DFT results

| compound | space group | case | functional | remark | result |
|---|---|---|---|---|---|
| polar o-phase (Pca21) HfO2 (100) film with 2 layers of metal ions and vacuum on both sides | - | polar axis c, in-plane lattice relaxed, with areas as cut, bare | HSE06 on r2SCAN+rVV10 geometries | not checked against measurements | parent-crystal ΔE vs. bulk monoclinic (P21/c) 72.4 meV per cation |
| amorphous InGaZnO4 | - | O atom (bonded to 1 In and 2 Ga; 2.38 Å from the defect) at interstitial H (charge -1; as H on metal; nearest metals Zn at 1.7 Å, Ga at 1.7 Å, Ga at 3.1 Å, In at 3.4 Å and In at 3.4 Å) | LAK on r2SCAN geometries | such values missed their lab check; a learned potential made the glass; usually not the lowest form at this charge; includes a lasting rearrangement of the glass | oxygen-17 quadrupolar coupling C_Q 5.42 MHz |
| α-quartz SiO2 | - | Fe on the Si site, net spin 3 μB at charge +1 and 4 μB at charge 0 | HSE06 | from an extrapolated curve; such values missed their lab check | reorganisation energy λ for q = +1, starting at the q = 0 equilibrium geometry 0.97 eV; S_HR in charge state +1, from the geometry of charge state 0 21 |
| Ru segregated to the coincidence interface between Mo(110) and TiN(001) | - | substituting for Mo 3.2 Å from the interface plane, one solute atom per 0.84 nm², matched at 12:10 surface cells, rotated by 26.2°, TiN strained by -1.9% and -4.1% | r²SCAN | not checked against measurements; an idealized interface, with no sites tried inside the TiN | E_seg relative to a substitutional site in bulk Mo (negative if bound) -0.61 eV |
| CF2 on the bare molybdenum (110) surface | - | coverage 0.89 per nm², intact | vdW-DF2 | the same calculation in r2SCAN+rVV10 missed its lab check; at best metastable, as a reacted form is lower in r2SCAN+rVV10 | ΔE_ads (negative means binding) -2.01 eV |
| a-InGaZnO (In:Ga:Zn = 5:1:6) | - | O atom (bonded to 1 In, 1 Ga and 2 Zn; 2.84 Å from the defect) at an O vacancy holding one H (charge -1; as H on metal; the missing O was bonded to 1 In, 1 Ga and 2 Zn; nearest metals Zn at 1.9 Å, Ga at 1.9 Å, In at 2.2 Å, Zn at 2.3 Å and Zn at 3.4 Å) | r²SCAN | not checked against measurements; a learned potential made the glass; it may ionize in a larger cell; metals trap two of the electrons, and in HSE06 such forms are almost never as stable as charge +1; without the cell's charged background, about 0.2 eV higher per unit of positive charge; with the core hole its sign may differ | O 1s binding energy shift in the initial-state approximation, relative to the O mean in the pristine film 0.25 eV; O 1s binding energy shift without final-state effects, relative to the same atom in the absence of the defect 0.09 eV |
| ZnSe | No. 216 | shear displacement of 1/6[11-2] across the (111) slip plane, in the glide set, under 3% tensile strain along the plane's normal, counting the work against that constant stress | HSE06 on r2SCAN geometries | not checked against measurements | γ_usf with in-plane atomic positions held fixed and relaxation along the plane normal 621 mJ/m²; GSFE at full slip (normal relaxation only) 7.3 mJ/m² |
| conversion of HBr and Ga(OH)2(PH2)(H2O) to PH3 and GaBr(OH)2(H2O) in an aqueous medium | - | undissociated molecules at 1 mol/L in pure water, no explicit solvent | ωB97M-V/SMD//B3LYP-D4 | checked against only a few measurements | G(products) − G(reactants) at 25 °C -91.3 kJ mol⁻¹; change in electronic energy on reaction -91.9 kJ mol⁻¹ |
| CH3N(CH3)CH2C(CH3)(O)O* + O* → CH3N(CH3)CHC(CH3)(O)O* + OH* on Cu(111) | - | - | harmonic transition-state theory on rev-vdW-DF2 | this method missed its lab check on barriers | base-10 logarithm of the per-site forward rate constant in s⁻¹ at 200 °C and unit coverages 4.8; base-10 logarithm of the per-site forward rate constant in s⁻¹ at 300 °C and unit coverages 6.5; base-10 logarithm of the per-site forward rate constant in s⁻¹ at 400 °C and unit coverages 7.7; common logarithm of the rate constant of the back reaction in s⁻¹ per site, at 300 °C and unit coverages 5.7 |
| gas-phase dissociation Zr(OtBu)3 → Zr(OtBu)2 + OtBu | - | - | B2GP-PLYP-D3(BJ)//ωB97X-D3(BJ) | not checked against measurements | energy required to break the bond at T = 0 K 5.45 eV |
| HfF4(100) | - | reaction Hf(C2H5)3* + F* → Hf vacancy + HfF(C2H5)3(g) at a top Hf atom (originally bonded to 6 F), 1.52 nm² cell | ωB97M-V//r2SCAN+rVV10 | not checked against measurements | E_des(etch product) 3.10 eV |
| gaseous NiMe2 | - | name: dimethylnickel | B2GP-PLYP-D3(BJ)//ωB97X-D3(BJ) | not checked against measurements; a ground state's spin is unsure; spin-contaminated | first adiabatic ionization energy 7.70 eV; EA (adiabatic) 1.79 eV |
| a-InGaZnO (In:Ga:Zn = 1:3:2) | - | O atom (bonded to 1 In, 2 Ga and 1 Zn at 1.87 to 2.39 Å), defect-free, quenched sample 7 | r²SCAN | such values missed their lab check; a learned potential made the glass | oxygen-17 quadrupolar coupling C_Q 2.97 MHz; quadrupolar asymmetry parameter η_Q 0.71 |
| the gas-phase ion-pair formation e⁻ + CFBr → CBr⁺ + F⁻ + e⁻ | - | - | B2GP-PLYP-D3(BJ)//ωB97X-D3(BJ) | not checked against measurements | thermochemical threshold E_th(0 K) 10.25 eV |
| gas-phase reaction SiH2Me2 + H2O → SiHMe2(OH) + H2 | - | - | transition-state theory on ωB97M-V//PBE0-D3(BJ) | not checked against measurements; the barrier from the reactants' complex may be much higher | log10(k′/s⁻¹), with k′ the pseudo-first-order rate constant at 100 Pa co-reactant and 200 °C -13.5; log10(k′/s⁻¹), with k′ the pseudo-first-order rate constant at 100 Pa co-reactant and 300 °C -10.6; log10(k′/s⁻¹), with k′ the pseudo-first-order rate constant at 100 Pa co-reactant and 400 °C -8.6 |
| amorphous Si3N4 surface with 4.3 NH2 nm⁻² and 4.3 NH nm⁻² | - | reaction [C2H3O2]* + Ti(NMe2)4 → NMe2* + [C2H3O2]Ti(NMe2)3 (Ti(NMe2)4 = tetrakis(dimethylamido)titanium) at a full inhibitor layer of acetic acid (bound by AcOH + NH2* → C2H3O2* + NH3; 4.3 per nm²), less one molecule per cell,, 1.16 nm² cell | HSE06-D3(BJ)//r2SCAN+rVV10 | not checked against measurements; its edge-sharing tetrahedra may be unusually reactive; one patch of a glass that a learned potential made; the slab has a lower form | energy of the transition state with respect to the separated reactants 2.24 eV; activation energy E_a referenced to the adsorbed state 3.12 eV; E(adsorbed products) − E(separated reactants) -1.20 eV; ΔE, separated reactants → separated products -0.67 eV |
| gas-phase reaction SiCl3(OCH2CF3) → SiCl3 + OCH2CF3 | - | - | a collision-limit estimate on ωB97M-V//PBE0-D3(BJ) | not checked against measurements | log10 of the upper limit to the high-pressure-limit rate constant (s⁻¹) at 200 °C -33.9; log10 of the upper limit to the high-pressure-limit rate constant (s⁻¹) at 300 °C -24.5; log10 of the upper limit to the high-pressure-limit rate constant (s⁻¹) at 400 °C -17.8 |
| the gas-phase dissociative electron attachment e⁻ + SiF(NH3) → SiF⁻ + NH3 | - | - | CCSD(T)//ωB97X-D3(BJ) | not checked against measurements | thermochemical threshold E_th(0 K) -0.10 eV |
| the gas-phase dissociation V(O)H2 → V(O)H + H | - | - | ωB97M-V//ωB97X-D3(BJ) | not checked against measurements | energy required to break the bond at T = 0 K 2.36 eV |
| individual molybdenum atom adsorbed on W(110) with 1/4 ML of molybdenum embedded in the first atomic layer | - | - | transition-state theory on PBEsol with r2SCAN+rVV10's prefactor | not checked against measurements; the added element's arrangement is assumed | adatom hop rate per path along the easy diffusion direction at 25 °C 0.12 s⁻¹; adatom hop rate per path along the easy diffusion direction at 100 °C 54 s⁻¹; adatom hop rate per path along the easy diffusion direction at 250 °C 59000 s⁻¹; adatom hop rate per path along the easy diffusion direction at 400 °C 2.9e+06 s⁻¹ |
| Hf0.5Zr0.5O2 in the tetragonal P42/nmc structure with Gd replacing 12.5% of the cations, charge-balanced by vacancies on 3.12% of the O sites | - | clamped to the polar phase's (111) plane at 0% biaxial strain, in its own lowest orientation, one quasi-random Hf14Zr14Gd4O62 cell | r2SCAN+rVV10 | not checked against measurements; the tetragonal cell is distorted, and is tetragonal only on average; nearer to cubic than to tetragonal | one third of the trace of the optical dielectric tensor 4.82 |
| AlNi | No. 221 | in biaxial tension in (100), equal strains in the plane, free along its normal | r²SCAN | - | out-of-plane strain at 0.8% biaxial strain -1.0 %; out-of-plane strain at 2% biaxial strain -2.3 %; out-of-plane strain at 4% biaxial strain -4.2 %; out-of-plane strain at 6% biaxial strain -5.8 % |
| otherwise clean Si(001)-2×1 | - | reaction BH* → B* + H* (decomposition of an adsorbed fragment; the group's H moves to a surface Si atom that is bonded to its site) bridging neighbouring atoms of two dimers in one row (Si and Si), 2.36 nm² cell | RPBE//r2SCAN+rVV10 | r2SCAN+rVV10 missed its lab check on barriers; a higher saddle may lie on the way; a spin crossing wasn't calculated; a state with two lone dangling bonds may have a lower, spin-polarized form; its electronic state is in doubt; the surface rearranged as it relaxed | forward reaction barrier, E_a,fwd 1.88 eV; reverse barrier 1.37 eV |
| 4H-SiC | - | Mn interstitial, 4H polytype, charge +1, no free-carrier scattering, 1e20 defects/cm³, 300 K, relaxation-time approximation | HSE06 (partly with r2SCAN force constants) + T-matrix and Boltzmann transport | the same calculation in r2SCAN missed its lab check on dopants that give free carriers; the defect's scattering is probably a little low | phonon frequency at 50% thermal conductivity accumulation 3.2 THz; phonon mean-free-path threshold below which 50% of heat conduction occurs 1100 nm |